Calculated properties

compound, symmetry, case, theory, result
monoclinic Al5In3P2As2Sb4, "Cm, No. 8", "+1.6% biaxial strain in the (010) plane, other dimensions held", PET-OMAD-S (machine-learned potential), energy relative to the unstrained structure 5.524 meV atom⁻¹; avg. in-plane stress (+ = tension) 2.008 GPa
MgZnO2, P3m1, +2% biaxial strain in the (0001) plane, r2SCAN, energy relative to the unstrained structure 5.655 meV atom⁻¹; avg. in-plane stress (+ = tension) 3.660 GPa
hexagonal WMoCo6, "P-6m2, No. 187", +5.4% shear strain between [1-100] and [0001], EAM (force field), energy relative to the unstrained structure -23.24 meV atom⁻¹; shear stress 2.029 GPa
Co3Ni2Si10, Immm, +3% biaxial strain in the (001) plane, GFN1-xTB (tight binding), energy relative to the unstrained structure 11.72 meV atom⁻¹; avg. in-plane stress (+ = tension) 3.893 GPa